First-principles data

Q: What does r2SCAN+rVV10 give for indium titanium selenide (InTi$_{3}$Se$_{6}$) [R-3]?
A: The reflectivity at 450 nm is 26 %, the reflectivity at 550 nm is 26 %, the reflectivity at 633 nm is 34 % and the reflectivity at 650 nm is 37 %.

Q: What does r2SCAN give for Co3Ir [Pm-3m]?
A: The Co 3d electron count per atom (filled states) is 7.6, the centre of gravity of the occupied Co 3d states with respect to the Fermi energy is -2.98 eV, the Ir 5d electron count per atom (filled states) is 8.2 and the centre of gravity of the occupied Ir 5d states with respect to the Fermi energy is -3.43 eV.

Task: estimate the r2SCAN result for the Sc-Hf-Rh compound ScHfRh$_{2}$ [P4/mmm].
Answer: principal EFG component V$_{zz}$ at the Sc site 1.09 ×10²¹ V/m², η$_{Q}$(Sc) 0.00, magnitude of the Sc quadrupole coupling constant 5.80 MHz, highest NQR transition frequency for Sc 1.24 MHz, principal EFG component V$_{zz}$ at the Hf site 0.53 ×10²¹ V/m² and η$_{Q}$(Hf) 0.00

Task: estimate the r2SCAN+rVV10 result for UHBr$_{2}$ [P6$_{3}$/mmc].
Answer: enthalpy of formation -1.37 eV/atom

Task: estimate the r2SCAN+rVV10 shifted to the HSE06 gap result for TiMoTe3F [P3m1].
Answer: n$_{o}$(589 nm) 4.60 and index of refraction for c-polarized light (589 nm) 3.51

Q: What does r2SCAN give for barium erbium silver sulfide (BaErAgS$_{3}$) [C2/m]?
A: The principal EFG component V$_{zz}$ at the Ag site is -5.57 ×10²¹ V/m², the η$_{Q}$(Ag) is 0.33, the principal EFG component V$_{zz}$ at the Ba site is -4.82 ×10²¹ V/m², the η$_{Q}$(Ba) is 0.67, the magnitude of the Ba quadrupole coupling constant is 27.5 MHz and the highest NQR transition frequency for Ba is 14.8 MHz.

Task: estimate the r2SCAN result for magnesium silver tin antimonide (Mg$_{2}$Ag$_{7}$Sn$_{2}$Sb) [Cmmm].
Answer: silver 4d density of states at the Fermi energy per eV per silver atom 0.048, tin 5s density of states at the Fermi energy per eV per tin atom 0.045, tin 5p density of states at the Fermi energy per eV per tin atom 0.79, antimony 5s density of states at the Fermi energy per eV per antimony atom 0.033 and antimony 5p density of states at the Fermi energy per eV per antimony atom 0.53

Q: What does r2SCAN give for Y$_{2}$TeSe$_{2}$ [Immm]?
A: The bandgap (r2SCAN, SOC not included) is 1.77 eV.

Q: What does r2SCAN give for Pb$_{4}$InSb$_{3}$O$_{13}$ [R3m]?
A: The m$_{e}$* is 0.32 m0.

Q: What does r2SCAN give for the Ni-Rh-Ga compound Ni$_{6}$RhGa [C2/m]?
A: The nickel 3d density of states at the Fermi energy per eV per nickel atom is 1.10, the rhodium 4d density of states at the Fermi energy per eV per rhodium atom is 0.88, the gallium 4s density of states at the Fermi energy per eV per gallium atom is 0.051 and the gallium 4p density of states at the Fermi energy per eV per gallium atom is 0.23.

Task: estimate the r2SCAN+rVV10 result for cesium potassium thallium iodide (CsK$_{2}$Tl$_{3}$I$_{6}$) [C2/m].
Answer: enthalpy of formation -1.20 eV/atom

Task: estimate the r2SCAN result for the Hf-Ni-Ga compound Hf$_{3}$Ni$_{12}$Ga [P4/mmm].
Answer: enthalpy of formation -0.43 eV/atom

Q: What does r2SCAN+U give for Fe$_{3}$OF$_{7}$ [Cc]?
A: The energy separation to the next valence band of the same spin is 0.05 eV.

Task: estimate the r2SCAN result for the Ba-Sr-La-Pd compound BaSr$_{2}$LaPd [P4/mmm].
Answer: magnitude of the Sr quadrupole coupling constant 69.7 MHz, highest NQR transition frequency for Sr 11.6 MHz, principal EFG component V$_{zz}$ at the La site -8.77 ×10²¹ V/m², η$_{Q}$(La) 0.00, magnitude of the La quadrupole coupling constant 43.7 MHz and highest NQR transition frequency for La 9.36 MHz

Q: What does r2SCAN give for CaCoSi3 [Cmmm]?
A: The calcium 3d density of states at the Fermi energy per eV per calcium atom is 0.30, the cobalt 3d density of states at the Fermi energy per eV per cobalt atom is 1.10 and the silicon 3p density of states at the Fermi energy per eV per silicon atom is 0.29.

Task: estimate the r2SCAN+rVV10 result for thallium manganese tin selenide (Tl$_{2}$MnSnSe$_{4}$) [I-42m].
Answer: largest sphere-integrated spin magnetic moment 4.32 Bohr magnetons